First-principles data

According to ωB97M-V/SMD//B3LYP-D4, the aqueous reaction Si(NH2)2(OH)-NHSiH3 + HF2⁻ (Si–N scission, SiN_x cluster model) (associative pathway, 2 additional explicit waters, etchant concentration 1 mol/L) (remark: this method missed its lab check) has an electronic energy of the third intermediate relative to the separated reactants (adduct) of -52.9 kJ/mol, an electronic energy of the fourth transition state relative to the separated reactants (Si-N breaks and H transfer) of -26.5 kJ/mol and an electronic energy of the product complex relative to the separated reactants of -113.8 kJ/mol.

At the ωB97M-V/SMD//B3LYP-D4 level, the reaction of the F⁻ anion with the silicon nitride model compound SiF3-NHSiH3 to break the Si–N bond under aqueous conditions (associative pathway, 4 additional explicit waters, etchant concentration 1 mol/L) (remark: this method missed its lab check) shows an electronic energy of the third intermediate relative to the separated reactants (adduct) of -134.3 kJ/mol, an electronic energy of the fourth transition state relative to the separated reactants (Si-N breaks) of -103.6 kJ/mol and an electronic energy of the product complex relative to the separated reactants of -120.8 kJ/mol.

According to ωB97M-V/SMD//B3LYP-D4, the aqueous cleavage of the Si-Si bond of SiH2(NH2)-SiH3 (a cluster model of silicon-rich nitride) by F⁻ (associative pathway, 3 additional explicit waters, etchant concentration 1 mol/L) (remark: this method missed its lab check) has an electronic energy of the third intermediate relative to the separated reactants (adduct) of -55.6 kJ/mol, an electronic energy of the fourth transition state relative to the separated reactants (Si-Si breaks) of -34.4 kJ/mol, an electronic energy of the fourth intermediate relative to the separated reactants (with the bond broken and a new group on the center) of -69.6 kJ/mol, an electronic energy of the fifth transition state relative to the separated reactants (H transfer) of -42.4 kJ/mol and an electronic energy of the product complex relative to the separated reactants of -139.5 kJ/mol.

According to ωB97M-V/SMD//B3LYP-D4, hydrolysis of the B-O bond in B(OH)2-OSi(OH)3 (a borosilicate glass cluster model) by water in aqueous solution (associative pathway in pure water, 6 extra explicit H2O) (remark: this method missed its lab check) has an electronic energy of the third intermediate relative to the separated reactants (adduct) of -26.3 kJ/mol, an electronic energy of the fourth transition state relative to the separated reactants (B-O breaks) of -26.0 kJ/mol and an electronic energy of the product complex relative to the separated reactants of -60.6 kJ/mol.

According to ωB97M-V/SMD//B3LYP-D4, the aqueous Ge–O bond-breaking reaction between H2O and Ge(OH)3-OSiH3 (a molecular model of the oxide of SiGe) (associative pathway in pure water, 6 extra explicit H2O) (remark: this method missed its lab check) has an electronic energy of the third intermediate relative to the separated reactants (adduct) of -27.0 kJ/mol, an electronic energy of the fourth transition state relative to the separated reactants (Ge-O breaks) of -26.2 kJ/mol and an electronic energy of the product complex relative to the separated reactants of -42.7 kJ/mol.